Calculated properties

Compound	Space group	Case	Method	Remark	Result	measured
Ti2SiGe	Pmmm	-	PET-OMat-S (machine-learned potential)	-	lowest optical phonon frequency at Γ (imaginary shown as negative) 86.67 cm⁻¹	-
wurtzite AlP	P63mc	-1% biaxial strain in the (0001) plane	PBEsol	-	lowest optical phonon frequency at Γ (imaginary shown as negative) 97.58 cm⁻¹; mean high-frequency relative permittivity 8.418	unstrained AlP (F-43m): electronic permittivity 7.54
ferrous sulfide	-	two-dimensional structure	PBEsol	-	lowest optical phonon frequency at Γ (imaginary shown as negative) 261.2 cm⁻¹	-
triclinic Ag2H6SeSO10	P1, #1	-	PBEsol	-	lowest optical phonon frequency at Γ (imaginary shown as negative) 41.25 cm⁻¹; mean high-frequency relative permittivity 2.947; mean long-wavelength refractive index 1.717	-
ZrSnSe4	-	two-dimensional structure, strained +1.2% along both in-plane axes	PET-OMat-S (machine-learned potential)	-	lowest optical phonon frequency at Γ (imaginary shown as negative) 16.54 cm⁻¹	-
trigonal PdNiGe	P3m1, #156	-	PET-OMat-S (machine-learned potential)	-	lowest optical phonon frequency at Γ (imaginary shown as negative) 80.57 cm⁻¹	-
monoclinic Al2GeSiO7	Cm, #8	-	PBEsol	-	lowest optical phonon frequency at Γ (imaginary shown as negative) -46.08 cm⁻¹; mean high-frequency relative permittivity 3.239; mean long-wavelength refractive index 1.800	-
SnGeSi6	R3m	+1.2% biaxial strain in the (0001) plane	SevenNet-0 (machine-learned potential)	-	lowest optical phonon frequency at Γ (imaginary shown as negative) 106.4 cm⁻¹	-
monoclinic InGa2AlO6	Cm, #8	-	SevenNet-l3i5 (machine-learned potential)	-	lowest optical phonon frequency at Γ (imaginary shown as negative) 99.02 cm⁻¹	-
trigonal CoMnTe2	P-3m1, #164	-	PET-OMat-S (machine-learned potential)	-	lowest optical phonon frequency at Γ (imaginary shown as negative) 122.4 cm⁻¹	-
trigonal Ga5Sc3N8	P3m1, #156	-	PBE	-	lowest optical phonon frequency at Γ (imaginary shown as negative) 45.58 cm⁻¹	-
trigonal Zn2SSe	P3m1, #156	-	PBE	-	lowest optical phonon frequency at Γ (imaginary shown as negative) 59.34 cm⁻¹; mean high-frequency relative permittivity 6.495; mean long-wavelength refractive index 2.549	-
orthorhombic Co4HfNbSi4	Cmmm, #65	-	PET-OMat-S (machine-learned potential)	-	lowest optical phonon frequency at Γ (imaginary shown as negative) 91.50 cm⁻¹	-
ideal beta-cristobalite silicon dioxide	-	+0.5% equibiaxial strain in (111)	Tersoff (force field)	-	lowest optical phonon frequency at Γ (imaginary shown as negative) -261.4 cm⁻¹	-
cubic gallium(III) arsenide	-	+4.5% shear, axes [110] and [001]	PBEsol	-	lowest optical phonon frequency at Γ (imaginary shown as negative) 256.5 cm⁻¹	-
MgAl7	R-3m	-	PET-MAD-S 1.6 (machine-learned potential)	-	lowest optical phonon frequency at Γ (imaginary shown as negative) 63.42 cm⁻¹	-
CrSe2	P63/mmc	+2% biaxial strain in the (0001) plane, other dimensions held	LDA	-	lowest optical phonon frequency at Γ (imaginary shown as negative) 24.01 cm⁻¹	-
ferroelectric lithium metatantalate	-	-	PBE	-	lowest optical phonon frequency at Γ (imaginary shown as negative) 134.0 cm⁻¹	-
MoSSe	-	two-dimensional structure, uniaxial ε = +2.4% along the shortest lattice translation	GFN1-xTB (tight binding)	-	lowest optical phonon frequency at Γ (imaginary shown as negative) 169.6 cm⁻¹	-
tetragonal RbKCl2	P4/mmm, #123	uniaxial [100] strain of +1.5%, laterally clamped	PBE	-	lowest optical phonon frequency at Γ (imaginary shown as negative) 49.31 cm⁻¹; mean high-frequency relative permittivity 2.263; mean long-wavelength refractive index 1.504	-
tetragonal GaAlBi2	P-4m2, #115	+4.5% shear, axes [100] and [001]	PBE	-	lowest optical phonon frequency at Γ (imaginary shown as negative) 35.21 cm⁻¹	-
rhombohedral NaICl2	R-3m, #166	-	PBEsol	-	lowest optical phonon frequency at Γ (imaginary shown as negative) -40.81 cm⁻¹	-
β-germanium(IV) nitride	-	+3% equibiaxial strain in (0001)	PBEsol	-	lowest optical phonon frequency at Γ (imaginary shown as negative) 106.0 cm⁻¹; mean high-frequency relative permittivity 5.469	-
tetragonal Ba3Fe2O6	I4/mmm, #139	-	PET-OMat-S (machine-learned potential)	-	lowest optical phonon frequency at Γ (imaginary shown as negative) 66.52 cm⁻¹	-
hexagonal CaCdGeP2	P6_3mc, #186	uniaxial [11-20] strain of +2%, laterally clamped	SevenNet-l3i5 (machine-learned potential)	-	lowest optical phonon frequency at Γ (imaginary shown as negative) 22.98 cm⁻¹	-
cubic AgAu3	Pm-3m, #221	constrained to the CuAu3 lattice	WC	-	lowest optical phonon frequency at Γ (imaginary shown as negative) 117.3 cm⁻¹	-
tetragonal hafnium zirconate	P-4m2, #115	-0.5% axial strain in the [001] direction	PBE	doubtful	lowest optical phonon frequency at Γ (imaginary shown as negative) 71.97 cm⁻¹	-
zinc-blende GaSb	F-43m	-1.6% uniaxial strain along [001]	PET-OMAD-S+D3(BJ) (machine-learned potential)	-	lowest optical phonon frequency at Γ (imaginary shown as negative) 225.1 cm⁻¹	-
trigonal Mg2STe	P3m1, #156	-2% equibiaxial strain in (0001)	PBEsol	-	lowest optical phonon frequency at Γ (imaginary shown as negative) 24.94 cm⁻¹; mean high-frequency relative permittivity 5.100; mean long-wavelength refractive index 2.258	-
TaWCN	P4/mmm	-	PET-OMat-S (machine-learned potential)	-	lowest optical phonon frequency at Γ (imaginary shown as negative) -150.8 cm⁻¹	-
monoclinic ZrTi3O8	P2/m, #10	-	PBEsol	-	lowest optical phonon frequency at Γ (imaginary shown as negative) -119.0 cm⁻¹; mean high-frequency relative permittivity 7.165; mean long-wavelength refractive index 2.677	-
cubic lead titanium oxide	-	optimized from Pm-3m input geometry	PBEsol	-	lowest optical phonon frequency at Γ (imaginary shown as negative) -147.9 cm⁻¹; mean high-frequency relative permittivity 8.636	PbTiO3 (P4mm): electronic permittivity 6.25